First-principles data

Calculations on an O atom (bonded to 2 In and 2 Zn; 3.67 Å from the defect) at an O vacancy holding one H (charge -1; as H on metal; the missing O was bonded to 3 In; nearest metals In at 1.6 Å, In at 2.1 Å, In at 2.2 Å, Ga at 2.9 Å and Ga at 3.5 Å) in a-InGaZnO₄ cooled at a rate of 3 × 10¹² K/s with r²SCAN (remark: such values missed their lab check; a learned potential made the glass; metals trap two of the electrons, and in HSE06 such forms are almost never as stable as charge +1; the sign means little, as η is near 1) yield a ¹⁷O quadrupolar coupling constant C_Q of 1.69 MHz and a quadrupolar asymmetry of 1.

With transition-state theory on ωB97M-V//r²SCAN+rVV10, we obtain for the reaction HfCl4 → HfCl3* + Cl* (opening one of the surface's Si-O bonds) on α-cristobalite SiO₂(101) slab terminated with chlorine at 4.9 atoms/nm² (supercell area 1.63 nm², p_gas = 10 Pa) (remark: r2SCAN+rVV10 missed its lab check on sticking probabilities) an Arrhenius activation energy at 250 °C, relative to the adsorbed state of 2.34 eV, a log10(k/s⁻¹) from the adsorbed state at 250 °C of -10.9, a log10 of the reverse rate constant in s⁻¹ at 250 °C of 7.2 and a log10(forward TOF / s⁻¹) at 250 °C, without the back reaction of -20.1.